Formula  System  Method  Remark  Result
bare Cu(111)  reaction C2H2N3* + H2 → triazole + H* at a full inhibitor layer of 1,2,4-triazole (bound by triazole → C2H2N3* + ½ H2; 5.4 per nm²), 1.48 nm² cell  r2SCAN+rVV10  this method missed its lab check on layers' densities and losses; a higher saddle may lie on the way; a lower path may exist; an unconfirmed saddle  TS energy relative to separated reactants 0.90 eV; largest Ea from a path minimum 0.79 eV
a-SiO₂ (4.1 OH/nm²)  reaction O-H* + Ru(acac)3 → O-Ru(acac)2* + Hacac (Ru(acac)3 = tris(acetylacetonato)ruthenium) at a full inhibitor layer of acetic acid (bound by AcOH + OH* → C2H3O2* + H2O; 3.4 per nm²), less one molecule per cell,, 1.45 nm² supercell, gas pressure 10 Pa  transition-state theory on HSE06-D3(BJ)//r2SCAN+rVV10  not checked against measurements; from a constrained structure, not a true saddle; one patch of a glass that a learned potential made; the slab has a lower form; the top may be a constrained point on the way into the layer; with estimated vibrations  log10 of the probability of reaction per gas-surface collision at 250 °C -14.6